DFT results

| Compound | System | Theory | Remark | Result |
|---|---|---|---|---|
| asymmetric 35.4° grain boundary (1 -4 1)/(-11 -4 5) (Σ27) in CsCl-type RuAl | - | PBEsol + Landauer transport | the same calculation in r2SCAN missed its lab check on pure metals' clean boundaries; a form of nearly equal energy has another resistance | RA product 1.56 fΩ m²; mean probability of electron backscattering into the (1 -4 1) grain for incidence from that grain 67.2 %; mean probability of electron backscattering into the (-11 -4 5) grain for incidence from that grain 68.1 %; areal Landauer conductance 0.4326 ×10¹⁵ S/m² |
| Σ55 (9-52)[11-2] symmetric tilt grain boundary in bcc Mo | - | r2SCAN + Landauer transport | this method missed its lab check | RA product 0.995 fΩ m²; mean electron reflectivity 54.5 %; areal Landauer conductance 0.5478 ×10¹⁵ S/m² |
| Rh substituting for Al at the asymmetric 52.2° grain boundary (3 -4 0)/(2 -11 10) (Σ75) in CsCl-type RhAl | lowest arrangement found, 1.5 antisite atoms per nm² | PBEsol + Landauer transport | the same calculation in r2SCAN missed its lab check on pure metals' clean boundaries | RA product 4.35 fΩ m²; mean probability of electron backscattering into the (3 -4 0) grain for incidence from that grain 65.2 %; mean probability of electron backscattering into the (2 -11 10) grain for incidence from that grain 65.0 %; areal Landauer conductance 0.1494 ×10¹⁵ S/m² |
| 7 N/nm² at the interface of two hcp Ru(0001) crystals | lower layer first, close-packed rows parallel | PBEsol + Landauer transport | the same calculation in r2SCAN missed its lab check on sharp joins of pure metals; an idealized interface | RA product 0.561 fΩ m²; mean electron reflectivity 48.7 %; areal Landauer conductance 0.8672 ×10¹⁵ S/m² |